PBE+rVV10L run on Bi2 Se1 Te2, atomically thin sheet finished: hole mass (harmonic mean over directions) = 0.349 m_e
DFT (PBEsol) run on Ag1 Lu1 Se2 (space group P2_12_12_1) finished: volume = 22.9 Å³ per atom
PET-MAD-S 1.6 (machine-learned potential) run on Ge1 Si1 Sn2 (space group P3m1) finished: volume = 28.2 Å³ per atom
PET-OMat-S (machine-learned potential) run on Al3 As1 Sb2 (space group Imm2), ε_biax = +2.4% in the (001) plane, all other strains zero finished: lowest optical phonon at the zone centre (negative if imaginary) = 69.89 cm⁻¹
DFT (PBEsol) run on Fe2 O5 P1 (space group Imma) finished: net moment = 0.00 μB per atom
PW91 run on CdZnSi2O6 (space group R3) (remark: doubtful) finished: hole mass (harmonic mean over directions) = 2.088 m_e
DFT (PBE) run on C2 Ta1 V1 (space group R-3m), biaxially strained by +0.5% in the (0001) plane finished: lattice constant a = 3.091 Å, lattice constant c = 14.83 Å, density = 10.39 g/cm³, mean distance to the nearest neighbour = 2.155 Å, shortest distance from Ta to its first shell of neighbours = 2.205 Å, longest distance from Ta to its first shell of neighbours = 2.205 Å
PBE+D3(BJ) run on O1 Pb1 (space group Pmn2_1), using the SnO cell parameters (remark: doubtful) finished: mean distance from the Pb site to its 3 nearest neighbours = 2.297 Å
DFT (PBEsol) run on O14 P4 Sr1 V2 (space group P-1) finished: net moment = 0.19 μB per atom
DFT (LDA) run on O8 Sc1 Ta1 Zr2 (space group I-4) (remark: doubtful: it includes the strain energy of another functional's geometry) finished: energy of formation = -3.86 eV per atom
DFT (PBEsol) run on C5 Nb2 Ta3 (space group Cm), ε_[001] = +1.5%, uniaxial finished: density of states within about 0.2 eV of the Fermi level = 0.813 states/eV per atom, energy relative to the unstrained cell = 1.996 meV/atom, uniaxial stress, positive in tension = 3.736 GPa
SevenNet-l3i5 (machine-learned potential) run on C1 Hf2 N2 Zr2 (space group R3m), ε_biax = +1.5% in the (0001) plane, all other strains zero finished: energy relative to the unstrained cell = 9.368 meV/atom, mean in-plane stress, positive in tension = 6.849 GPa